[r2SCAN+rVV10//rev-vdW-DF2] the reaction Ru(C2H5)Cp(CO)2* → Ru(C2H5)Cp(CO)* + CO* on Ru(10-15) precovered with 4.1 C2H5 per nm², 1.69 nm² cell (remark: the same calculation in rev-vdW-DF2 missed its lab check on clean surfaces' barriers): activation energy from the adsorbed reactant = 0.22 eV
[optB88-vdW//rev-vdW-DF2] dissociation of adsorbed Rh(acac)(CO)2 into adsorbed Rh(acac)(CO) and CO on Rh(211) holding 11.2 B adatoms per nm², 1.78 nm² cell, acac: acetylacetonate (remark: the same calculation in rev-vdW-DF2 missed its lab check on clean surfaces' barriers; the surface itself rearranges): activation energy from the adsorbed reactant = 0.17 eV, transition-state energy relative to the gas-phase reactant = -3.19 eV